W₃VSe₄Te₄ (space group P3m1) was studied in LDA, where its magnetic moment equals 0.06 μ_B/atom. Within PBEsol, ZnSn₂CuO₄ (space group P4mm) is found to have a magnetic moment of 0.00 μ_B/atom.